First-principles data

α-cristobalite SiO2 (P41212) by MACE-MPA-0 (machine-learned potential) -> energy relative to the P43212 phase 0.00 meV per atom
4H-Ge (P6₃/mmc, No. 194) by Tersoff (force field) -> energy relative to the P43212 phase -484.7 meV per atom